{"formula": "rhombohedral SiCl₃", "sg": "R-3", "case": "-2.4% biaxial strain in the (0001) plane", "xc": "r²SCAN+D3(BJ)", "remark": "doubtful", "hole conductivity effective mass (directional harmonic mean) [m_0]": 2.393}
{"formula": "orthorhombic C₆H₁₃ClN₂", "sg": "Cmc2₁", "case": "at 1 GPa", "xc": "HSE06+D3(BJ)", "remark": "doubtful", "hole conductivity effective mass (directional harmonic mean) [m_0]": 6.033}